Computed values

| compound | space group | case | theory | remark | E_vac − E_VBM [eV] |
|---|---|---|---|---|---|
| Pt4S2Se3Te3 | - | sheet | rVV10 | doubtful | 4.43 |
| Hg3STe2 | Imm2, orthorhombic | (100) facet, 11.2 Å film | hybrid DFT (HSE06) | - | 5.53 |
| Mg5S4Se | I4/mmm | (100) surface, 3.7 Å film | DFT (LDA) | - | 5.19 |
| TlLaSSe | R3m, rhombohedral | (11-20) facet, 4.3 Å film | N12-SX | - | 5.23 |
| potassium rhodium fluoride (KRhF6) | R-3, rhombohedral | (11-20) facet, 7.5 Å film | hybrid DFT (HSE06) | - | 9.64 |
| cadmium mercury zinc telluride (Cd2Hg2ZnTe5) | I-4m2, tetragonal | (100) facet, 9.1 Å film | BEEF-vdW | - | 5.27 |
| La5As4Bi | I4/mmm | (110) surface, 9.3 Å film | HSE12s | doubtful: the k-points may have missed a band edge, or a crossing of bands | 3.84 |
| cadmium diarsenide | P41212, tetragonal | (001) facet, 20.6 Å film | HISS | - | 5.08 |